Ga vacancy with added H near the interface of amorphous HfO2 on amorphous InGa3Zn2O8, 3.0 Å from interface 1 on the amorphous InGa3Zn2O8 side
functional: HSE
remark: one site in one model; the defect moves or rebonds away from this site; includes a wider rearrangement of the stack; the passivant doesn't stay bonded at the defect; an unsure charge correction; not checked against measurements
Eb(H) referenced to H interstitial 4.9 Å inside a-InGa3Zn2O8, bound > 0, EF = EV of a-InGa3Zn2O8: 0.84 eV